DFT results

With DFT (r2SCAN), we obtain for La8Al2Si in C2/m a formation energy from the elements of -0.31 eV atom⁻¹.
Calculations on FeC<sub>4</sub>O<sub>4</sub>·2H<sub>2</sub>O in R-3 with r2SCAN+U+rVV10 yield an energy separation between the spin-up and spin-down valence band maxima of 0.08 eV and an energy of the other spin channel's band edge above the conduction band minimum of 0.00 eV.
Calculations on La4PtSe2S in P2/m with r2SCAN+rVV10 yield a NN La–Pt separation of 2.90 Å, a NN La–S separation of 2.95 Å and a NN La–Se separation of 3.05 Å.
Calculations on Na<sub>2</sub>CdSiO<sub>4</sub> in I-4 with DFT (r2SCAN) yield a V<sub>zz</sub>(Cd) of -1.10 ×10²¹ V/m², a cadmium electric field gradient (EFG) asymmetry parameter of 0.00, a V<sub>zz</sub>(Si) of 0.53 ×10²¹ V/m², a silicon electric field gradient (EFG) asymmetry parameter of 0.00, a V<sub>zz</sub>(O) of 5.42 ×10²¹ V/m² and an oxygen electric field gradient (EFG) asymmetry parameter of 0.65.
Calculations on C<sub>8</sub>H<sub>6</sub>ClN<sub>3</sub>O in P-1 with r2SCAN+rVV10 yield a NN C–Cl separation of 1.74 Å.
With r2SCAN+rVV10, we obtain for the gallium aluminum antimonide GaAl<sub>3</sub>Sb<sub>4</sub> in P-43m a shear modulus of 32.7 GPa, a Young's modulus (Y) of 82.3 GPa, a ν of 0.26, a ρ<sub>calc</sub> of 4.56 g cm⁻³, a K of 56.9 GPa and a universal anisotropy of 0.46.
With r2SCAN+rVV10, we obtain for KFe(CO)3(CN)3 in R-3 an O 2p PDOS per atom integrated over occupied states of 4.4, a VBM-referenced center of mass of the occupied O 2p partial DOS of -5.77 eV, a N 2p PDOS per atom integrated over occupied states of 3.6 and a VBM-referenced center of mass of the occupied N 2p partial DOS of -1.35 eV.
With DFT (r2SCAN), we obtain for Ba3In8Ge3 in Immm a C<sub>abs</sub>/V of a small sphere in water (400–700 nm) of 14 μm²/μm³ and a C<sub>abs</sub>/V of a small sphere in water (700–1350 nm) of 4.1 μm²/μm³.